First-principles data

cubic KBa2ReO6 in Fm-3m
functional: DFT-r2SCAN
remark: doubtful
hole mass (harmonic mean over directions): 2.562 m_e

cubic Sr3SbBr3 in Pm-3m
functional: DFT-r2SCAN
hole mass (harmonic mean over directions): 0.374 m_e

orthorhombic Ga5P3Se3 in Pmm2
functional: DFT-r2SCAN
hole mass (harmonic mean over directions): 0.626 m_e

Lu2BiPO6 in R3m
functional: r2SCAN+rVV10
remark: doubtful
hole mass (harmonic mean over directions): 5.419 m_e

tetragonal MgIn2GeN4 in I-42m
functional: DFT (LDA)
hole mass (harmonic mean over directions): 0.309 m_e

orthorhombic Zn2AsN3 in Cmc21
functional: MS-PBEl
hole mass (harmonic mean over directions): 0.939 m_e

Mg3Zn2O5 in R-3m
functional: PBEsol+U
hole mass (harmonic mean over directions): 1.216 m_e

rhombohedral HgGa4P4S in R3m
functional: DFT-r2SCAN
hole mass (harmonic mean over directions): 0.241 m_e